Calculated properties

1. SnPbGe2 (space group R3m): MACE-MPA-0 (machine-learned potential) lowest optical phonon at the zone centre (negative if imaginary) 29.50 cm⁻¹
2. cubic F₂Mg (space group Pa-3, no. 205): GGA-PBE lowest optical phonon at the zone centre (negative if imaginary) 127.8 cm⁻¹, mean electronic relative permittivity 2.075 [expt.: F2Mg (rutile, P42/mnm): electronic permittivity 1.91]